1. LiMoO3(OH)·H2O (P2_1): r²SCAN+rVV10 mean atomic volume 9.2 A^3/atom
2. Ag2CaGeS4 (I222): r²SCAN mean atomic volume 21.9 A^3/atom